Simulation summary

TiMoCoAl [Pmmm, no. 47], +3% isotropic strain within the (010) plane by EAM (force field) (remark: doubtful: it relaxed to a cell whose proportions differ from the given one's by over 8%) -> V/N 16.1 Å³/atom
K3TaO8 [I-42m, no. 121], +0.75% isotropic strain within the (001) plane by r²SCAN -> electron effective mass m* 1.47 m_0
hexagonal diamond elemental silicon by Tersoff (force field) -> bulk modulus B0 98 GPa; vs measured: Si (diamond, Fd-3m): bulk modulus = 99 GPa
Ti2Sn2S7Se, sheet, +3.2% uniaxial strain along a shortest lattice vector by optB88-vdW -> average DOS within approximately ±0.2 eV of the Fermi level 0.234 states/eV per atom
AgTaO3 [Pm-3m], -3% biaxial strain in the (001) plane by revPBE -> electron effective mass m* 0.34 m_0
Zr2S3Te [P3m1, no. 156], -1.5% isotropic strain within the (0001) plane by PBE+D3(BJ) -> strain perpendicular to the (0001) plane 0.741 %
K5AgSe3 [P-62m, no. 189] by PET-OMat-S (machine-learned potential) (remark: without LO-TO splitting) -> highest phonon wavenumber at q = 0 (without LO–TO splitting) 160 cm⁻¹
In2CTe [R3m, no. 160], uniaxial strain ∥ [0001]: +1.5% by PBE -> unit-cell parameter a 3.992 angstrom, cell length c 22.38 angstrom, ρ 5.955 g/cm3, mean NN distance 2.393 angstrom, min. Te–1NN distance 2.827 angstrom, maximum distance from Te to its first-shell neighbors 3.267 angstrom
VWCN [P3m1], on the lattice of NbWCN by r²SCAN -> average DOS within approximately ±0.2 eV of the Fermi level 0.153 states/eV per atom, mean Fermi velocity ⟨vF⟩ 2.744 10⁵ m/s
ZrHf3Si2Ge2 [Pm, no. 6] by revPBE -> average DOS within approximately ±0.2 eV of the Fermi level 0.295 states/eV per atom
RbBiO3 [Pm-3m, no. 221], uniaxial strain ∥ [110]: -1.6% by PET-OMat-S (machine-learned potential) -> V/N 16.2 Å³/atom
CuPt-ordered GaAlAs2, pressurized to 1.5 GPa by PBEsol (remark: without LO-TO splitting) -> highest phonon wavenumber at q = 0 (without LO–TO splitting) 367 cm⁻¹
vanadium(IV) sulfide, two-dimensional (2D) nanosheet, in-plane uniaxial ε = +3%, ⊥ shortest lattice translation, other dimensions kept constant by LDA -> lowest zone-center optical phonon frequency (negative if imaginary) 246.2 cm⁻¹
Cd3SnS2Se2 [P3m1] by MACE-MPA-0 (machine-learned potential) (remark: without LO-TO splitting) -> highest phonon wavenumber at q = 0 (without LO–TO splitting) 252 cm⁻¹
BiSb3Se3Te3 [R3m] by PET-MAD-S 1.6+D3(BJ) (machine-learned potential) -> V/N 30.3 Å³/atom
V6As5P [P-62m, no. 189], pressurized to 3 GPa by SevenNet-0 (machine-learned potential) -> V/N 14.7 Å³/atom